First-principles data

Compound	Space group	Theory	Remark	Energy of mixing from ZrTiNbN3 and HfTiNbN3 in the I4mm structure [meV/atom]
orthorhombic HfZrTi₂Nb₂N₆	Amm2	DFT-r2SCAN	doubtful: the cell and its end members may not have kept one structure	0.564